Calculated properties

According to DD-r2SCAN, vanadium (V, which isn't a vacancy) on Si's site next to a vacancy of Si in 4H-SiC [P63mc] (in its lowest form at each charge) (remark: the spin is unsure; not checked against measurements) has an ε(−1/−2) − E_v of 2.56 eV, a pressure coefficient of the (-1/-2) transition level relative to the valence band maximum of 2 meV/GPa and a pressure coefficient of E_C − ε(-1/-2) of 1 meV/GPa. According to DD-RSH-CAM, the Mo_i defect in InAl3As4 [P-43m] (alloy with ordered site occupancies) (remark: a lower state may be missing; less sure for a partly filled d or f shell; this method missed its lab check) has an ε(+2/+1) − E_v of 0.57 eV, an E_c − ε(+2/+1) of 1.69 eV, an ε(+1/0) − E_v of 1.16 eV and an E_c − ε(+1/0) of 1.09 eV. According to r2SCAN with HSE06 band edges, the Ru_Ti defect in rhombohedral BaTiO3 [R3m] (remark: less sure for a partly filled d or f shell; a charge may not be stable; the host's gap is unsure) has an ε(+4/+3) − E_v of 0.47 eV, an E_c − ε(+4/+3) of 3.49 eV, an ε(+3/+2) − E_v of 0.70 eV, an E_c − ε(+3/+2) of 3.26 eV, an ε(+2/+1) − E_v of 0.91 eV and an E_c − ε(+2/+1) of 3.05 eV. According to hybrid DFT (HSE06), Pt on B's site in cubic BAs [F-43m] (remark: spin-orbit coupling matters here, and is left out; less sure for a partly filled d or f shell) has an ε(+1/0) − E_v of 0.56 eV, an E_c − ε(+1/0) of 1.27 eV, an ε(0/−1) − E_v of 1.20 eV and an E_c − ε(0/−1) of 0.63 eV. At the DD-RSH-CAM level, the Cl_i defect in BiSbTe3 [P2/m] (alloy with ordered site occupancies) (remark: an unsure finite-size correction; a lower state may be missing; spin-orbit coupling matters here, and is left out; this method missed its lab check) shows an ε(+1/−1) − E_v of 0.16 eV and an E_c − ε(+1/−1) of 0.31 eV. According to hybrid DFT (HSE06), the K_Al defect in Al4Sb3As [P-43m] (alloy with ordered site occupancies) (remark: not converged with the cell's size; spin-orbit coupling matters here, and is left out; a charge may not be stable) has an ε(+1/0) − E_v of 0.23 eV and an E_c − ε(+1/0) of 1.19 eV. According to r2SCAN with HSE06 band edges, interstitial Ar in cubic La2O3 [Ia-3] (remark: the carriers may be the host's own; a lower state may be missing; r2SCAN misplaces the host's 4f levels; the host's gap may be too narrow; the carriers probably lie mostly on the host's atoms) has an ε(0/−1) − E_v of 4.46 eV and an E_c − ε(0/−1) of 0.46 eV. At the hybrid DFT (HSE06) level, an adjacent in-plane (N_Te)2 pair in free-standing monolayer 2H-MoTe2 (remark: such values missed their lab check) shows an ε(+1/0) − E_v of -0.02 eV, an E_c − ε(+1/0) of 1.59 eV, an ε(+1/0) − E_vac of -5.24 eV, an ε(0/−1) − E_v of 0.92 eV, an E_c − ε(0/−1) of 0.65 eV and an ε(0/-1) − E_vac of -4.30 eV. According to hybrid DFT (HSE06), the Co_Hf defect in HfSiO4 [I4_1/amd] (ground-state configuration in each charge state) (remark: not checked against measurements) has an ε(−1/−2) − E_v of 2.51 eV, a pressure coefficient of the (-1/-2) transition level relative to the valence band maximum of 41 meV/GPa and a pressure coefficient of E_C − ε(-1/-2) of -16 meV/GPa. At the DD-RSH-CAM level, the Be_Ti defect in cubic SrTiO3 [Pm-3m] shows an ε(+2/+1) − E_v of 1.60 eV, an E_c − ε(+2/+1) of 2.67 eV, an ε(+1/−2) − E_v of 1.61 eV and an E_c − ε(+1/−2) of 2.66 eV. According to DD-r2SCAN, the Na_In defect in ZB InP (net spin moment: 0 μB for charge 0, 1 μB for charge -1) (remark: the spin is unsure) has an ε(0/−1) − E_v of 0.16 eV and an E_c − ε(0/−1) of 1.32 eV. According to DD-RSH-CAM, the Mn_Ge defect in rutile GeO2 (remark: less sure for a partly filled d or f shell; the host's gap may be too wide; this method missed its lab check) has an ε(+1/0) − E_v of 0.83 eV, an E_c − ε(+1/0) of 4.37 eV, an ε(0/−1) − E_v of 2.53 eV and an E_c − ε(0/−1) of 2.66 eV. At the hybrid DFT (HSE06) level, Ni_i–In_Si in diamond cubic Si [Fd-3m] (net magnetization 1 μB (q = 0), 0 μB (q = -1), metastable geometry for q = 0) shows an ε(0/−1) − E_v of 0.27 eV and an E_c − ε(0/−1) of 0.88 eV. According to r2SCAN with HSE06 band edges, the Cr_i defect in HfZrO4 [P2_1] (alloy with ordered site occupancies) (remark: a lower state may be missing; less sure for a partly filled d or f shell; the host's gap may be too narrow) has an ε(+3/+2) − E_v of 3.45 eV, an E_c − ε(+3/+2) of 2.26 eV, an ε(+2/+1) − E_v of 3.87 eV, an E_c − ε(+2/+1) of 1.84 eV, an ε(−1/−2) − E_v of 4.82 eV and an E_c − ε(−1/−2) of 0.88 eV. At the r2SCAN+rVV10 with HSE06 band edges level, the Pb_As defect in monoclinic As2Te3 (4i lattice site, nearest-neighbour shell of 3 Te atoms, mean separation 2.67 Å) (remark: not converged with the cell's size; spin-orbit coupling matters here, and is left out; a charge may not be stable; this method missed its lab check) shows an ε(+1/−1) − E_v of 0.09 eV and an E_c − ε(+1/−1) of 0.67 eV. At the HSEsol level, Li_Zn–Li_Zn in zincite (ZnO) (ground-state configuration in each charge state) (remark: not checked against measurements) shows an ε(0/−1) − E_v of 0.70 eV, a pressure coefficient of the (0/-1) transition level relative to the valence band maximum of -36 meV/GPa and a pressure coefficient of E_C − ε(0/-1) of 50 meV/GPa. At the HISS level, a vacancy of Al next to a vacancy of N in wurtzite AlN [P63mc] (net spin 1 μB at charge -1 and 0 μB at charge -2) (remark: this method missed its lab check) shows an ε(−1/−2) − E_v of 3.10 eV and an E_c − ε(−1/−2) of 3.52 eV. According to DFT (r2SCAN), the Ni_Y defect in cubic Y2O3 [Ia-3] (Y site, CN = 6 (O), d_avg = 2.28 Å, M = 1 μB (q = -2), 0 μB (q = -3), metastable at q = -2) (remark: it has rearranged away from the named sites; this method missed its lab check) has an ε(−2/−3) − E_v of 4.05 eV and an E_c − ε(−2/−3) of 0.62 eV. At the hybrid DFT (HSE06) level, the Ba_Al defect in CuAu-I GaAlAs2 (alloy with ordered site occupancies) (remark: not checked against measurements) shows an ε(+1/0) − E_v of 0.27 eV, an E_c − ε(+1/0) of 1.58 eV, an ε(0/−1) − E_v of 0.75 eV and an E_c − ε(0/−1) of 1.10 eV. According to DD-RSH-CAM, Ta on Si's site in ZrSiO4 [I41/amd] (remark: spin-orbit coupling matters here, and is left out; less sure for a partly filled d or f shell; a charge may not be stable; an unsure finite-size correction; the carriers may be the host's own; this method missed its lab check) has an ε(−4/−5) − E_v of 7.80 eV and an E_c − ε(−4/−5) of 0.19 eV. According to DFT (r2SCAN), H_i–Si_Hf in monoclinic HfO2 (net spin moment: 1 μB for charge 0, 0 μB for charge -1) (remark: one charge is never the lowest (negative U); this method missed its lab check) has an ε(0/−1) − E_v of 1.64 eV and an E_c − ε(0/−1) of 2.94 eV. At the HISS level, B on Si's site next to C on N's site in beta-Si3N4 [P63/m] (on the N site with 3 Si neighbours at a mean 1.73 Å, net spin 0 μB at charge +2 and 1 μB at charge +1) (remark: this method missed its lab check) shows an ε(+2/+1) − E_v of 0.56 eV and an E_c − ε(+2/+1) of 6.07 eV. According to DFT (r2SCAN), H_i–V_Ge in diamond-cubic Ge [Fd-3m] (ground-state configuration in each charge state) (remark: the spin is unsure) has an ε(0/−1) − E_v of 0.05 eV, a pressure coefficient of the (0/-1) transition level relative to the valence band maximum of 0 meV/GPa and a pressure coefficient of E_C − ε(0/-1) of 47 meV/GPa. According to hybrid DFT (HSE06), the Ag_i defect in 3R-MoS2 (remark: a lower state may be missing; a less sure level; may be too deep; less sure for a partly filled d or f shell; this method missed its lab check) has an ε(+1/0) − E_v of 1.20 eV and an E_c − ε(+1/0) of 0.10 eV. According to DD-RSH-CAM, Ru on Cd's site in zinc-blende CdTe [F-43m] (remark: spin-orbit coupling matters here, and is left out; less sure for a partly filled d or f shell) has an ε(0/−1) − E_v of 1.26 eV and an E_c − ε(0/−1) of 0.70 eV. According to HSE06 on r2SCAN geometries, one Co interstitial in phosphorus-doped silica glass with one P per eight Si (average of the lowest-energy sites of the cells) (remark: not checked against measurements; the glass is a bond-switching model; charge or spin leaves the guest in some cells; an electronic state is unsure; inside a band) has an ε(+3/+2) − E_v of -0.98 eV. At the hybrid DFT (HSE06) level, the Pd_Si defect in α-quartz SiO2 [P3_221] (remark: less sure for a partly filled d or f shell; the host's gap may be too narrow) shows an ε(−2/−4) − E_v of 6.96 eV and an E_c − ε(−2/−4) of 0.86 eV. At the HISS level, the Sb_Ga defect in ZB GaAs (net spin moment: 1 μB for charge +1, 0 μB for charge 0) (remark: this method missed its lab check) shows an ε(+1/0) − E_v of 1.35 eV and an E_c − ε(+1/0) of 0.37 eV. At the hybrid DFT (HSE06) level, the Re_Be defect in bromellite (BeO) (remark: spin-orbit coupling matters here, and is left out; less sure for a partly filled d or f shell; the host's gap may be too narrow) shows an ε(0/−1) − E_v of 6.46 eV, an E_c − ε(0/−1) of 3.10 eV, an ε(−1/−3) − E_v of 7.74 eV, an E_c − ε(−1/−3) of 1.82 eV, an ε(−3/−4) − E_v of 8.51 eV and an E_c − ε(−3/−4) of 1.06 eV. At the G0W0 from r2SCAN + r2SCAN relaxation energies level, Ni on Ta's site in ferroelectric LiTaO3 [R3c] (remark: less sure for a partly filled d or f shell; the host's gap is unsure; not converged with the cell's size; not checked against measurements) shows an ε(+2/+1) − E_v of 1.09 eV and an ε(+1/−1) − E_v of 1.27 eV. According to hybrid DFT (HSE06), Pt on C's site in C [Fd-3m] (in its lowest form at each charge) (remark: the spin is unsure) has an ε(0/−1) − E_v of 3.81 eV, a pressure coefficient of the (0/-1) transition level relative to the valence band maximum of 5 meV/GPa and a pressure coefficient of E_C − ε(0/-1) of 0 meV/GPa. According to hybrid DFT (HSE06), the C_Zn defect in Zn4SeS3 [P-43m] (alloy with ordered site occupancies) (remark: the host's gap may be too narrow) has an ε(+2/+1) − E_v of 0.98 eV, an E_c − ε(+2/+1) of 2.06 eV, an ε(+1/−1) − E_v of 1.75 eV, an E_c − ε(+1/−1) of 1.29 eV, an ε(−1/−2) − E_v of 2.56 eV and an E_c − ε(−1/−2) of 0.47 eV.